First-principles data

At the transition-state theory on rev-vdW-DF2//r²SCAN+rVV10 (no better than guessing on published processes) level, the initial uptake of MoCl5 after the inhibitor 3-hexyne (100 Pa; a layer with a one-molecule gap in each cell wherever it stays) on clean platinum (111) versus OH-terminated amorphous SiO₂ (4.1 OH/nm²) (gas-phase precursor at a pressure of 10 Pa) (remark: this method missed its lab check on sticking probabilities; first steps on ideal surfaces, not a film's selectivity; one patch of a glass that a learned potential made; the limits are for a further step that takes 1 s or no time; the slab has a lower form; this approach missed its lab check on selectivity; uptake on Pt(111) is rough; uptake on SiO2 may be too low) shows a lower bound on the uptake rate on Pt(111) relative to that on SiO₂ at 250 °C, as log10 of -5.4, a lower bound on the uptake rate on Pt(111) relative to that on SiO₂ at 400 °C, as log10 of -7.1, a lower bound on the uptake rate on Pt(111) relative to that on SiO₂ at 550 °C, as log10 of -8.2, an upper limit of the common logarithm of the uptake rate on Pt(111) divided by that on SiO₂, 250 °C of 2.0, an upper limit of the common logarithm of the uptake rate on Pt(111) divided by that on SiO₂, 400 °C of 2.4 and an upper limit of the common logarithm of the uptake rate on Pt(111) divided by that on SiO₂, 550 °C of 2.1.